Calculated properties

When the N₂PU₂(112̄0) surface (space group P3̄m1) (slab thickness = 7.5 Å) is calculated with TASK, the electronic DOS in a window of about ±0.2 eV centered on the Fermi energy is 0.786 states/eV per atom, the spin polarization P close to the Fermi level is 100 % and the largest local magnetic moment (spin contribution) is 1.734 μB.
When Pd substituting for Ir (13-fold site) in Ti2Ir6B (space group P4/mmm) (1 in 24) is calculated with DFT-PBEsol, the electronic DOS in a window of about ±0.4 eV centered on the Fermi energy is 0.386 states/eV per atom.
When the AlAs₃In₂(101̄0) surface (space group P3̄m1) (slab thickness = 16.9 Å) is calculated with DFT-HSE06, the workfunction is 4.52 eV.
We ran optB86b-vdW on Nb2Cr3Si (space group P63/mmc) and found that its electronic DOS in a window of about ±0.4 eV centered on the Fermi energy is 0.632 states/eV per atom.
We ran DFT-HSE06 on Ni₄Si₁₂TiZr (space group C2/m) (remark: doubtful: it includes the strain energy of another functional's geometry) and found that its ΔH_f is -0.27 eV/atom.
We ran HISS+SOC on MgGaAs (space group C2) and found that its calculated E_g is 0.61 eV.
When silicon-site gallium (Ga_Si) (site 1 of 3) in Pt₃Si₃Ti₂Zr (space group P3m1) (1-in-12 replacement) is calculated with DFT (LDA), the calculated maximum bandgap in the neighbourhood of the Fermi energy is 0.952 eV and the calculated energy gap between occupied and unoccupied states is 0.000 eV.
When the (101) surface of Y4Sc3 (space group I4/mmm) (10.2 Å film) is calculated with DFT-PBEsol, the surface formation energy is 1.20 J m-2.